DFT results

r2SCAN0 run on Al4Ga3P6Sb (R3m), neutral antisite antimony on the phosphorus sublattice (site 4 of 6), 42-atom supercell finished: theoretical maximum bandgap in the neighbourhood of the Fermi energy = 1.364 eV, theoretical occupied-unoccupied gap = 1.364 eV